Computed values

RPBE//r2SCAN+rVV10 predicts that the reaction aniline → C6H6N* + H* (by C-H scission) on clean Pt(111) surface (cell footprint 1.07 nm²) (remark: not checked against measurements; its electronic state is in doubt) has a reaction energy (from the separated reactants to the adsorbed products, with the surface annealed) of 0.81 eV.
r2SCAN + T-matrix and Boltzmann transport gives Na on Si's site in 3C-SiC [F-43m] (neutral, 3 unpaired electrons, 1e20 defects/cm³) (remark: this method missed its lab check; leaves out scattering by the defect's spin or reorientation; may not be converged in the phonon mesh; the change in the bonds probably reaches beyond the atoms calculated) a reduction of the lattice thermal conductivity at 300 K of 56 % and an added thermal resistivity at 300 K of 2.5 m K/kW.
transition-state theory on ωB97M-V//r2SCAN+rVV10 gives the reaction N-H* + Hf(NEtMe)4 → N-Hf(NEtMe)3* + HNEtMe (Hf(NEtMe)4 = tetrakis(ethylmethylamido)hafnium) at a full inhibitor layer of acetic acid (bound by AcOH + NH2* → C2H3O2* + NH3; 4.3 per nm²), less one molecule per cell, on amorphous Si3N4 with 4.3 NH2 and 4.3 NH per nm² (1.16 nm² cell, gas at 10 Pa) (remark: not checked against measurements; crowded by its periodic images; its edge-sharing tetrahedra may be unusually reactive; one patch of a glass that a learned potential made; the slab has a lower form; with estimated vibrations) a log10 of the net rate per site in s⁻¹, ignoring competing reactions (150 °C) of -5.9, a log10 of the net rate per site in s⁻¹, ignoring competing reactions (250 °C) of -5.8 and a log10 of the net rate per site in s⁻¹, ignoring competing reactions (350 °C) of -5.7.
r2SCAN+rVV10 predicts that one H2O molecule in a-SiO2 (normal density, bond-switching model) (guest stationary in the most stable position of one cell, its centre 2.67 Å from the nearest atom of the empty glass, nearest guest–host pair H–O at 1.87 Å) (remark: the glass is a bond-switching model) has a harmonic wavenumber of the guest with the glass held still (7th highest mode) of 230 cm-1, a harmonic wavenumber of the guest with the glass held still (8th highest mode) of 150 cm-1 and a harmonic wavenumber of the guest with the glass held still (9th highest mode) of 100 cm-1.
DFT (r2SCAN) predicts that the (Vac_O + F_O) complex in o-HfO2 [Pca2_1, orthorhombic] (energetically preferred configuration in each charge state) (remark: not checked against measurements) has a relaxation volume (charge -1, Fermi level at the valence band top) of 0.9 Å³, a relaxation volume (charge -1, Fermi level at the conduction band bottom) of -0.8 Å³, a slope of the formation energy with tensile biaxial strain in the (001) plane (charge -1, Fermi level at the valence band top) of 3 meV/% and a slope of the formation energy with tensile strain under uniaxial stress along [100] (charge -1, Fermi level at the valence band top) of 25 meV/%.
r2SCAN ΔSCF on r2SCAN+rVV10 geometries gives an F atom (bonded to Ge, and to Cu of the surface; F-Ge 1.82 Å, F-surface Cu 2.11 Å) of intact adsorbed GeF4 on bare Cu(111) (coverage 1.14 per nm²) (remark: not checked against measurements; at best metastable, as a reacted form is lower) a core-level F 1s binding-energy shift (relative to F bonded to Ge in gaseous GeF4, after adding the adsorbate-free surface's work function) of -5.13 eV, an initial-state part of the F 1s shift (relative to F bonded to Ge in gaseous GeF4, after adding the adsorbate-free surface's work function) of -1.76 eV and a final-state (screening) part of the F 1s shift (relative to F bonded to Ge in gaseous GeF4, after adding the adsorbate-free surface's work function) of -3.37 eV.
r2SCAN+rVV10 predicts that wurtzite Al0.75Sc0.25N with 4.17% Ca and 4.17% Si on the cation sublattice (zero stress, single Al32Sc12Si2Ca2N48 SQS, monodomain state) (remark: not checked against measurements) has an elastic constant C11 of 310 GPa, an elastic constant C12 of 148 GPa, an elastic constant C13 of 126 GPa, an elastic constant C33 of 245 GPa and an elastic constant C44 of 99 GPa.
PBE0-D3(BJ)//ωB97X-D3(BJ) gives gaseous AsN (name: arsenic mononitride) (remark: not checked against measurements) a vertical electron affinity of 0.44 eV, an adiabatic electron affinity of 0.59 eV and an anion vertical detachment energy of 0.68 eV.
LAK on r2SCAN geometries predicts that an O atom (bonded to 3 Ga; 3.21 Å from the defect) at interstitial H (charge -1; as a hydroxyl; nearest metals Ga at 2.5 Å, In at 2.6 Å, Ga at 2.6 Å, In at 2.8 Å and Ga at 2.9 Å) in a-In-Ga-O (cation ratio In:Ga = 1:2) (remark: such values missed their lab check; a learned potential made the glass; metals trap two of the electrons, and in HSE06 such forms are almost never as stable as charge +1; includes a lasting rearrangement of the glass) has a quadrupole coupling C_Q of ¹⁷O of 3.35 MHz.
HSE06 ΔSCF on r2SCAN+rVV10 geometries predicts that a C atom (in C5H7O; bonded to H and 2 C) of reacted acetylacetone (enol) (split into C5H7O (on Si) and OH (on Si)) on clean Si(100)-p(2×2) surface with asymmetric dimers (θ = 0.85 nm⁻²) (remark: other products may be lower; less sure, as electrons probably drifted into a level that the hole pulls down) has a core-level C 1s binding energy (from the vacuum level of the adsorbate-free surface, calibrated to one measured line) of 289.86 eV.
HSE06 on r2SCAN+rVV10 geometries predicts that polar orthorhombic (Pca21) Hf0.5Zr0.5O2 with Mg on 3.12% of the cation sites and compensating vacancies on 1.56% of the O sites (stress-free, one quasi-random Zr16Hf15MgO63 cell) (remark: not checked against measurements) has a calculated band gap (counting any defect levels) of 5.25 eV.
r2SCAN+rVV10 gives the SiH2/Ge(100) adsorption system, bare p(2×2) substrate with buckled dimers (molecularly adsorbed at 0.78 per nm²) (remark: this method missed its lab check) an adsorption energy (negative if bound) of -3.21 eV.
HSE06 on r2SCAN geometries predicts that an O atom (bonded to 1 In and 2 Ga; 3.51 Å from the defect) at an O vacancy holding one H (charge -1; as H on metal; the missing O was bonded to 1 In, 1 Ga and 1 Zn; nearest metals Zn at 1.5 Å, Ga at 2.0 Å, In at 2.8 Å, In at 3.2 Å and Ga at 3.3 Å) in melt-quenched amorphous InGaZnO4 (quench rate 270 K/ps) (remark: such values missed their lab check; a learned potential made the glass; it may ionize in a larger cell; metals trap two of the electrons, and in HSE06 such forms are almost never as stable as charge +1) has a quadrupole coupling C_Q of ¹⁷O of 5.53 MHz.
B2GP-PLYP-D3(BJ)//ωB97X-D3(BJ) predicts that gaseous Ru(dmpd)⁻ (triplet, anion of: (2,4-dimethylpentadienyl)ruthenium) (remark: the singlet is spin-contaminated, so the true gap is probably about twice this) has an electronic energy of the singlet relative to the triplet of 0.59 eV.
ωB97M-V//ωB97X-D3(BJ) gives gaseous CrOBr3 (name: tribromooxochromium) (remark: not checked against measurements; unsure, as CCSD(T) disagrees; the double hybrid and the other functionals disagree) a vertical ionization energy of 10.14 eV and an anion vertical detachment energy of 4.99 eV.
ωB97M-V//ωB97X-D3(BJ) gives the product complex of the gas-phase reaction MoF6 + Si(OH)(NH2)3 → Mo(OSi(NH2)3)F5 + HF (singlet; second reactant: a molecular model of a silanol on nitride; surface modeled: silicon nitride) (remark: not checked against measurements) an enthalpy at 298 K relative to the separated reactants of -77.0 kJ/mol.
DD-PBE0 on HSE06 geometries predicts that Mg on In's site in bixbyite In2O3 [Ia-3] (charge 0, spin 1/2, on the In site with 6 O at a mean 2.19 Å, about C2 symmetry, nucleus: In with 6 O at 2.12 to 2.24 Å, 4.99 Å from the atom with the most spin, mean of 2 alike) (remark: a lower, rearranged state exists) has a quadrupole coupling eQVzz/h of ¹¹⁵In of -125 MHz and a net spin on the atom (in its Voronoi cell) of 0.000 electrons.
HSE06 + transition-state theory with a kT/h prefactor predicts that a Si dangling bond (backed by three Si, a model of the Pb1 centre) near the interface of Si(001)/SiO2 interface (0.6 Å into the Si from interface 2, total charge 0, reaction: Si-H + H′2 → Si-H′ + HH′) (remark: one path at one site in one model; this method missed its lab check) has a log10 of the zero-point-corrected forward rate per second (at 125 °C) of -18.8, a log10 of the zero-point-corrected forward rate per second (at 400 °C) of -5.6, a log10 of the zero-point-corrected reverse rate per second (at 125 °C) of -21.2 and a log10 of the zero-point-corrected reverse rate per second (at 400 °C) of -7.1.
DFT (PBEsol) predicts that monoclinic (P21/c) ZrO2 where Nb occupies 6.25% of the cation sites and N occupies 3.12% of the anion sites (σ = 0, single SQS configuration, Zr30Nb2O62N2) (remark: not checked against measurements) has a shortest edge of the pseudocubic cell of 5.119 Å, a middle edge of the pseudocubic cell of 5.197 Å and a longest edge of the pseudocubic cell of 5.297 Å.
harmonic transition-state theory on RPBE//rev-vdW-DF2 predicts that the decomposition step of surface-bound cyclic C(CH2CH3)CH2CH2CH2CH2CH2 to cyclic C(CH2CH3)CH2CH2CH2CH2CH plus adsorbed H on Mo(321) has a log10 of the forward rate constant in s⁻¹ (200 °C) of 10.3, a log10 of the forward rate constant in s⁻¹ (300 °C) of 10.8, a log10 of the forward rate constant in s⁻¹ (400 °C) of 11.2 and a log10 of the backward rate constant in s⁻¹ (300 °C, per site at unit coverages) of 4.8.
RPBE + Boltzmann transport predicts that delta-SnAu [P6_3/mmc, hexagonal] (remark: the same calculation in r2SCAN missed its lab check) has a phonon-limited resistivity at 295 K (along a) of 11.9 μΩ cm, a phonon-limited resistivity at 295 K (along c) of 17.1 μΩ cm and a phonon-limited resistivity at 295 K (averaged over directions) of 13.3 μΩ cm.
RPBE//rev-vdW-DF2 predicts that scission of SiH2Cl2* into SiHCl2* and H* on the (100) face of the δ phase of Ni2Si terminated by Ni (axes b < a < c) (remark: it probably has a faster way to split) has an activation barrier from the adsorbed reactant of 0.08 eV and an energy of the transition state relative to the gas-phase reactant of -0.94 eV.
HISS predicts that a single oxygen vacancy with an added NH unit near the amorphous HfO2/amorphous In2O3 heterointerface (0.0 Å deep in a-HfO2, measured from interface 1) (remark: one site in one model; a lower structure may be missing; the passivant doesn't stay bonded at the defect; includes a wider rearrangement of the stack; its depth differs with its charge; not checked against measurements) has a binding energy (positive if bound) relative to a free NH radical (Fermi level at the VBM of amorphous In2O3) of 6.10 eV and a binding energy (positive if bound) relative to a free NH radical (Fermi level at mid-gap of amorphous In2O3) of 3.14 eV.
DFT (r2SCAN) predicts that TiN [Fm-3m] (under a constant hydrostatic pressure of 4 GPa, in tension along [111], other stresses relaxed, stress and strain counted from the hydrostatic state) (remark: past the first instability in r2SCAN) has a strain enthalpy (at 17.5% tensile strain) of 367.4 meV/atom, a strain enthalpy (at 20% tensile strain) of 470.7 meV/atom, a strain enthalpy (at 22.5% tensile strain) of 583.8 meV/atom, a strain enthalpy (at 25% tensile strain) of 705.9 meV/atom, a strain enthalpy (at 27.5% tensile strain) of 836.0 meV/atom and a strain enthalpy (at 30% tensile strain) of 973.3 meV/atom.